Calculations on hexagonal manganese tungsten carbide (MnWC$_2$) (P6$_3$/mmc) with DFT (r2SCAN) (remark: doubtful: a missing or small moment may come from starting with too little spin, or none) yield a lowest zone-center optical phonon frequency (negative if imaginary) of 119.0 cm-1.
Calculations on tetragonal iridium copper oxide (IrCuO$_4$) (I4$_1$md) with DFT (PBEsol) yield a lowest zone-center optical phonon frequency (negative if imaginary) of 123.5 cm-1.
With DFT (PBEsol), we obtain for hexagonal intermetallic GdPd$_2$Ga$_3$ (P6/mmm) a lowest zone-center optical phonon frequency (negative if imaginary) of 33.35 cm-1.
With PET-OMAD-S (machine-learned potential), we obtain for tetragonal magnesium silver tin selenide (MgAg$_2$SnSe$_4$) (I$\bar{4}$2m) a lowest zone-center optical phonon frequency (negative if imaginary) of 23.63 cm-1.
With PET-OMAD-S (machine-learned potential), we obtain for monoclinic intermetallic Mg$_4$In$_4$Al (Cm) a lowest zone-center optical phonon frequency (negative if imaginary) of 38.63 cm-1.
Calculations on tetragonal intermetallic UMo$_4$Al$_8$ (I4/mmm) with MACE-MPA-0 (machine-learned potential) yield a lowest zone-center optical phonon frequency (negative if imaginary) of 66.48 cm-1.
Calculations on tetragonal nickel antimonide (Ni$_3$Sb) (I4/mmm) with DFT (PBEsol) yield a lowest zone-center optical phonon frequency (negative if imaginary) of 155.0 cm-1.
Calculations on cubic cadmium oxide (CdO) (Fm$\bar{3}$m) (+1.5% uniaxial strain along [001]) with DFT (LDA) yield a lowest zone-center optical phonon frequency (negative if imaginary) of 224.1 cm-1.
Calculations on trigonal intermetallic SrScIr$_2$Ga$_2$ (P$\bar{3}$m1) with SevenNet-l3i5 (machine-learned potential) yield a lowest zone-center optical phonon frequency (negative if imaginary) of 61.27 cm-1.
With DFT (PBEsol), we obtain for tetragonal uranium cobalt germanide (UCo$_2$Ge$_2$) (I4/mmm) (+2.4% biaxial strain in the (001) plane, other dimensions held) a lowest zone-center optical phonon frequency (negative if imaginary) of 87.05 cm-1.
With rVV10, we obtain for monoclinic BaSbTe$_2$F (P2$_1$/c) a lowest zone-center optical phonon frequency (negative if imaginary) of 24.32 cm-1.
With PET-MAD-S 1.6 (machine-learned potential), we obtain for MgAg2F8 (I422) a lowest zone-center optical phonon frequency (negative if imaginary) of 52.49 cm-1.
With DFT (PBEsol), we obtain for monoclinic Cd$_3$Be$_2$STe$_4$ (Cm) a lowest zone-center optical phonon frequency (negative if imaginary) of 29.38 cm-1.
Calculations on monoclinic Cd$_2$Hg$_4$S$_3$Se$_3$ (Cm) with PET-MAD-S 1.6 (machine-learned potential) yield a lowest zone-center optical phonon frequency (negative if imaginary) of 18.17 cm-1.
With MACE-MPA-0+D3(BJ) (machine-learned potential), we obtain for wolframite-type GaTaO$_4$ a lowest zone-center optical phonon frequency (negative if imaginary) of 110.6 cm-1.
Calculations on cinnabar-type HgSe (P3$_2$21) (at 0.5 GPa) with PET-MAD-S 1.6+D3(BJ) (machine-learned potential) yield a lowest zone-center optical phonon frequency (negative if imaginary) of 32.77 cm-1.
With EAM (force field), we obtain for orthorhombic intermetallic Pd$_5$Au (Cmmm) a lowest zone-center optical phonon frequency (negative if imaginary) of 98.19 cm-1.
Calculations on monoclinic magnesium tin mercury selenide (MgSn$_2$HgSe$_4$) (P2/m) with PET-OMat-S (machine-learned potential) yield a lowest zone-center optical phonon frequency (negative if imaginary) of 28.37 cm-1.
Calculations on tetragonal intermetallic LaCoAl$_6$ (P4/mmm) with hybrid DFT (HSE06) yield a lowest zone-center optical phonon frequency (negative if imaginary) of 88.67 cm-1.
Calculations on MgZnAl4Se8 (R3m) with MACE-MPA-0 (machine-learned potential) yield a lowest zone-center optical phonon frequency (negative if imaginary) of 48.49 cm-1.
With PET-OMAD-S (machine-learned potential), we obtain for ZnCd4Se5 (I-4) a lowest zone-center optical phonon frequency (negative if imaginary) of 48.58 cm-1.
Calculations on cubic intermetallic TiFeNiZn (F$\bar{4}$3m) with DFT (PBEsol) yield a lowest zone-center optical phonon frequency (negative if imaginary) of 227.3 cm-1.
Calculations on ScInGa2S6 (Imm2) with MACE-MPA-0 (machine-learned potential) yield a lowest zone-center optical phonon frequency (negative if imaginary) of -102.2 cm-1.
Calculations on monoclinic MgLi$_2$SiS$_2$Se$_2$ (C2) with DFT (PBEsol) yield a lowest zone-center optical phonon frequency (negative if imaginary) of 80.14 cm-1, a mean high-frequency relative permittivity of 4.738 and a mean long-wavelength refractive index of 2.177.
Calculations on monoclinic C$_3$H$_9$Br$_2$IS (C2/c) (at 4 GPa) with hybrid DFT (HSE06) yield a lowest zone-center optical phonon frequency (negative if imaginary) of 24.38 cm-1.
Calculations on Fe3Pt4Al (Pmmm) with DFT (PBEsol) yield a lowest zone-center optical phonon frequency (negative if imaginary) of 56.64 cm-1.
Calculations on orthorhombic magnesium bismuth oxide (MgBi$_2$O$_6$) (Cmmm) with MACE-MPA-0 (machine-learned potential) yield a lowest zone-center optical phonon frequency (negative if imaginary) of 60.49 cm-1.
Calculations on monoclinic intermetallic Co$_3$Cu$_2$Al (C2/m) with EAM (force field) (remark: doubtful: it relaxed to a cell whose proportions differ from the given one's by over 8%) yield a lowest zone-center optical phonon frequency (negative if imaginary) of 108.1 cm-1.
Calculations on wurtzite ZnS (+3% biaxial strain in the (11-20) plane) with DFT (PBEsol) yield a lowest zone-center optical phonon frequency (negative if imaginary) of 72.36 cm-1.
With MACE-MPA-0 (machine-learned potential), we obtain for WTa5Ti2 (P-4m2) a lowest zone-center optical phonon frequency (negative if imaginary) of 48.35 cm-1.
Calculations on rhombohedral BiSbSeTe$_2$ (R3m) with rVV10 yield a lowest zone-center optical phonon frequency (negative if imaginary) of 18.59 cm-1.
With PET-OMat-S (machine-learned potential), we obtain for Sc4CoAg2Ga (R-3m) a lowest zone-center optical phonon frequency (negative if imaginary) of 65.71 cm-1.